DFT results

compound	method	remark	result	measured
AlInN2(010) [wurtzite (10-10)]/SrWO4(101) stack	r2SCAN+rVV10	-	work of separation 0.90 J/m^2; d_min (film–substrate) 2.21 angstrom; interfacial dipole 1.56 eV	-
ScAl3(111)/NbTe2(20-1) stack	r2SCAN+rVV10	-	work of separation 0.86 J/m^2; d_min (film–substrate) 2.77 angstrom; work function difference (ScAl3 minus NbTe2) -0.61 eV	-
HfIr3/Ge(001) metal-semiconductor junction	r2SCAN with HSE06 band edges	this method failed its lab check	electron injection barrier 0.51 eV; hole injection barrier 0.15 eV	-
GaN/a-Ba0.6Ti0.4O1.2N0.13 interface	r2SCAN with hybrid band edges	a learned potential made the glass	hole injection barrier -0.106 eV	-
NiAl(110) on Zr-ended CaZrO3(010) (orthorhombic perovskite structure)	r2SCAN+rVV10 with HSE06 band edges	-	electron injection barrier 2.09 eV	-
SiGe(110)/ZnGeAs2(110) heterojunction	r2SCAN+rVV10 with dielectric-dependent hybrid r2SCAN band edges	not checked against measurements	VBO (SiGe relative to ZnGeAs2) 0.17 eV; CBO (SiGe relative to ZnGeAs2) 0.21 eV	-
P-6m2 MoP(10-10) on R-3 BaSnF6(10-10)	r2SCAN+rVV10	this method failed a lab check: work of separation	work of separation 0.27 J/m^2	-
Pt/6H-SiC(000-1) metal-semiconductor junction	r2SCAN with HSE06 band edges	this method failed its lab check	electron injection barrier 0.93 eV; hole injection barrier 1.98 eV	Pt on SiC (6H): Schottky barrier for electrons = 1.31 eV (I-V)
Ba2ZnN2(110)/Zn2SnO4(001) [spinel (100)] stack	r2SCAN+rVV10	-	work of separation 2.02 J/m^2; d_min (film–substrate) 1.99 angstrom	-
Ti/In2AsP(001) metal-semiconductor junction	r2SCAN with HSE06 band edges	this method failed a lab check: a barrier's change between two contacts on one III–V crystal; this method failed a lab check: a barrier's change between two nitrides or other such compounds on Si or Ge	electron injection barrier -0.06 eV; hole injection barrier 0.81 eV	-
SrBiO3(010)/ZnRh2O4(110) stack	r2SCAN+rVV10	-	work of separation 2.39 J/m^2; d_min (film–substrate) 1.94 angstrom; interfacial dipole -1.38 eV	-
diamond-structured C(001) with a Na(110) overlayer	r2SCAN+rVV10	this method failed its lab check	work of separation 1.28 J/m^2; work of adhesion (capped at twice the metal surface energy) 0.53 J/m^2; Young's contact angle 0 degrees	-
two-layer Li2WS4 slab	r2SCAN+rVV10	this method failed a lab check: work of separation	work of separation 0.145 J/m^2	-
Pt(100)/Bi12SiO20(110) stack	r2SCAN+rVV10	-	d_min (film–substrate) 2.05 angstrom; interfacial dipole 1.38 eV	-
TiSi2(021) [Cmcm]/Y2O3(110) stack	r2SCAN+rVV10	this method failed a lab check: work of separation	work of separation 1.43 J/m^2	-
V-ended VB2(0001) with a Li(110) overlayer	r2SCAN+rVV10	-	work of separation 2.13 J/m^2; work of adhesion (capped at twice the metal surface energy) 1.10 J/m^2; Young's contact angle 0 degrees; vertical distance across the interface 2.41 angstrom	-